First-principles data

film of HoRh (100) [Pm-3m] on CaO (100) [Fm-3m] / r²SCAN+rVV10 (remark: this method failed a lab check: work of separation) / work of separation W_sep: 2.28 J/m^2
film of ZrRh3 (100) [Pm-3m] on TiN (100) [Fm-3m] / r²SCAN+rVV10 / work of separation W_sep: 2.84 J/m^2 / minimum interfacial distance: 2.08 angstrom / Φ(ZrRh3) − Φ(TiN): 1.96 eV
film of Mg2V2O7 (010) [P-1] on Y2MoO6 (110) [C2/c] / r²SCAN+rVV10 / work of separation W_sep: 0.481 J/m^2 / minimum interfacial distance: 2.05 angstrom / interface dipole: -0.226 eV
Pm-3m TbZn(111) on P63/mmc Zr(0001) / r²SCAN+rVV10 / work of separation W_sep: 2.87 J/m^2 / minimum interfacial distance: 2.79 angstrom / Φ(TbZn) − Φ(Zr): -0.654 eV
film of ScNi2 (111) [Fd-3m] on CuS2 (100) [Pa-3] / r²SCAN+rVV10 / work of separation W_sep: 4.52 J/m^2 / minimum interfacial distance: 2.09 angstrom / Φ(ScNi2) − Φ(CuS2): -1.56 eV
film of PtSn2 (110) [Fm-3m] on SrHfO3 (001) [Pnma] / r²SCAN+rVV10 (remark: this method failed a lab check: work of separation) / work of separation W_sep: 0.790 J/m^2
film of Sr3SiO (010) [Pnma] on SrCaSn (100) [Pnma] / r²SCAN+rVV10 / work of separation W_sep: 1.14 J/m^2 / minimum interfacial distance: 2.16 angstrom / interface dipole: 0.138 eV
Pd(111) on Ta2O5(111) (B-type pentoxide structure) / r²SCAN+rVV10 (remark: this method failed a lab check: a work of adhesion's change between two substrates) / work of separation W_sep: 1.07 J/m^2 / work of adhesion (limited to the metal's work of cohesion): 1.07 J/m^2 / Young–Dupré contact angle: 116 deg
film of Ba2TiO4 (001) [P21/c] on HgCdO2 (11-1) [C2/m] / r²SCAN+rVV10 / work of separation W_sep: 0.673 J/m^2 / minimum interfacial distance: 2.28 angstrom / interface dipole: -1.22 eV
film of Pd (111) [Fm-3m] on Na3P (10-10) [P63/mmc], fit 3 / r²SCAN+rVV10 (remark: this method failed a lab check: work of separation) / work of separation W_sep: 1.75 J/m^2
Al2O3 (11−20) (corundum structure) covered by Ag (001) / r²SCAN+rVV10 (remark: this method failed a lab check: a work of adhesion's change between two substrates) / work of separation W_sep: 0.900 J/m^2 / work of adhesion (limited to the metal's work of cohesion): 0.897 J/m^2 / Young–Dupré contact angle: 108 deg; vs experiment: Ag on Al2O3 (a-Al2O3): work of adhesion 0.323 J/m² (liquid metal)
film of SrS (100) [Fm-3m] on BN (110) [F-43m] / r²SCAN+rVV10 / work of separation W_sep: 0.343 J/m^2 / minimum interfacial distance: 3.09 angstrom / interface dipole: -0.242 eV